Computed values

Task: estimate the DFT-PBEsol result for Cu substituting for Co (site 2 of 2) in Fe6Co2Pd3Ni (P4mm) (12.5% Cu).
Answer: lattice constant a 2.652 Å, c 20.65 Å, mean distance between the dopant and its 13 nearest neighbours 2.570 Å and relative variation of the volume per atom -0.017 %